YIrAl5 (space group No. 123) by DFT (r2SCAN) → partial DOS of Y 4d states at E_F per eV and Y atom 0.38, partial DOS of Ir 5d states at E_F per eV and Ir atom 0.23, partial DOS of Al 3p states at E_F per eV and Al atom 0.16
IrPd7Pt4 (space group No. 164) by DFT (r2SCAN) → partial DOS of Ir 5d states at E_F per eV and Ir atom 1.58, partial DOS of Pd 4d states at E_F per eV and Pd atom 1.46, partial DOS of Pt 5d states at E_F per eV and Pt atom 1.44
Ti2TaZn (space group No. 123) by DFT (r2SCAN) → partial DOS of Ti 3d states at E_F per eV and Ti atom 0.87, partial DOS of Ta 5d states at E_F per eV and Ta atom 0.57, partial DOS of Zn 3d states at E_F per eV and Zn atom 0.016
Au3AlBi2 (space group No. 6) by DFT (r2SCAN) → partial DOS of Au 5d states at E_F per eV and Au atom 0.079, partial DOS of Al 3p states at E_F per eV and Al atom 0.30, partial DOS of Bi 6s states at E_F per eV and Bi atom 0.027, partial DOS of Bi 6p states at E_F per eV and Bi atom 0.50